Computed values

formula, symmetry, system, functional, remark, result, expt.
BeTe, P42/mnm, -, HSE06, -, volume 23 Å³ per atom, -
CsPrF₄, R3̄m, -, r2SCAN+rVV10, -, density 4.87 g/cm^3; formation energy with respect to competing phases 61 meV atom⁻¹, -
V₆NiGe(2 0 1), Pm3̄, -, PBEsol, -, work function φ 4.3 eV, -
LuAsO₃, Pnma, -, HSE06, -, magnetic moment per atom 0.0 Bohr magnetons per atom, -
hexagonal Y2O2S, P-3m1, -, r2SCAN, -, electron effective mass m* 0.70 m_e, -
V₃Ni, Pm3̄n, -, r2SCAN, -, K_0 202 GPa, -
ScZrN2, P4/nmm, -, r2SCAN, -, formation energy per atom -2.1 eV/atom, -
spinel tricobalt tetraoxide, -, transition: Néel, "HSE06 fit to orders, Monte Carlo", -, Néel temperature T_N from a fit to HSE06 energies of magnetic orderings 14 K, "Néel temperature 33 K (spinel, bulk)"
LuSc₂WRu₄(1 1 1), I4/mmm, -, r2SCAN, -, γ_surf 2.4 J m⁻², -
ZrOSe, P4/nmm, -, r2SCAN+rVV10, -, density 6.92 g/cm^3; formation energy with respect to competing phases 20 meV atom⁻¹; atomization energy per atom 6.51 eV/atom, -
LiTl₄F₅, I4/m, -, r2SCAN, -, rigidity modulus 12 GPa; Young's modulus E 31 GPa, -
Eu₃GaO(1 0 0), P4/mbm, -, RPBE, -, adsorption energy of intact N₂ (RPBE) -0.53 eV, -
copper monoselenide (CuSe), P6₃mc, -, r2SCAN+rVV10, with most of the surface rearranged, Wulff-shape surface energy Σγ_hkl A_hkl/ΣA_hkl 0.54 J m⁻²; fraction of the Wulff shape covered by the predominant {hkl} family 47 %; flatness of the equilibrium crystal shape 1.16; Wulff shape elongation 1; Wulff shape sphericity Ψ 0.96; formation energy ΔE_f for a 5 nm crystallite -0.074 eV/atom, -
FeCoSb, F-43m, (331) surface, r2SCAN, -, γ_surf 1.4 J m⁻², -
Pd₈InB(101̄0), P3m1, -, r2SCAN, -, γ_surf 1.6 J m⁻², -
Zn₅O₄F₂, Pnnm, -, DD-RSH-CAM with spin-orbit coupling, -, computed energy band gap 4.6 eV, -
ordered Ga₀.₅Al₁.₅O₃, P1̄, -, derived from a search for surface states (r2SCAN), -, bulk bandgap retention at the surface with a semilocal functional 95 %, -
RbSc₄S₆, C2/m, -, r2SCAN, -, surface energy of the most stable facet and termination 0.32 J m⁻², -
ordered ZnIn₀.₅Ga₀.₅SbTe, P1, -, r2SCAN+rVV10, -, volume 30 Å³ per atom, -
H₃P₇O₉, P1, -, r2SCAN, -, volume 19 Å³ per atom, -
Hf₂Sn(0 1 2), Pnma, -, r2SCAN, -, work function φ 4.1 eV, -
Gd₃Bi₅O₁₂, I4̄3m, -, r2SCAN, -, K_0 66 GPa, -
ordered ScAs₀.₅P₀.₅(101̄4), R3̄m, -, PBEsol, -, work function φ 4.4 eV, -
Sm4(HO2)(SeO4)4(OH)3, P1, -, DD-r2SCANH, 4f levels left out, offset of the lowest direct gap above the band gap computed with DD-r²SCANH 0.08 eV, -
ordered Cd₀.₅Zn₀.₅Se₀.₅S₀.₅, Pca2₁, -, "the study of doping limits (r2SCAN+rVV10, against HSE06's band edges)", -, "p-type doping limit relative to the valence band maximum -0.35 eV; depth of the n-type pinning level below the bottom of the conduction band -0.37 eV; higher of the two doping limits, each measured into the gap from its band edge -0.35 eV", -
Fe5AlB4, Pmmm, -, r2SCAN, -, formation energy per atom -0.3 eV/atom, -
chalcopyrite magnesium germanium phosphide, -, -, r2SCAN+rVV10, -, rigidity modulus 34 GPa; Young's modulus E 89 GPa, -
O3-lithium chromium oxide, -, "ion: O, by: vacancy, directions: 1", "HSE06 (on a learned potential's structures, which DFT didn't relax again where its forces were small, with any size correction from that potential's own relaxations, and in HSE06's lattice)", here with no correction for the supercell's size, HSE06 hybrid-functional diffusion barrier of oxygen vacancies along the easiest route 1.95 eV, -
GdI3, R-3, -, r2SCAN+rVV10, -, max. atomic moment 7.01 μB; saturation magnetisation μ_0M_s 0.00 T; ferromagnetic stabilization energy relative to the lowest competing magnetic order -1 meV per magnetic atom, -
Ni₂GeSb, Pmma, -, r2SCAN, -, density 8.40 g/cm^3; formation energy with respect to competing phases 30 meV atom⁻¹; atomization energy per atom 4.16 eV/atom; electronic density of states at the Fermi level N(E_F) 0.48 per eV per atom, -
Y₂Zn₃, Cmcm, -, r2SCAN, -, density 5.80 g/cm^3; formation energy with respect to competing phases 25 meV atom⁻¹; atomization energy per atom 2.93 eV/atom; electronic density of states at the Fermi level N(E_F) 0.68 per eV per atom, -
beryllium aluminum oxide (BeAl₂O₄), Pmma, -, r2SCAN, -, rigidity modulus 158 GPa; Young's modulus E 384 GPa, "BeAl2O4 (chrysoberyl): shear modulus 160 GPa (single crystal, 298 K, isotropic aggregate value); BeAl2O4 (Pnma): Young's modulus 446 GPa"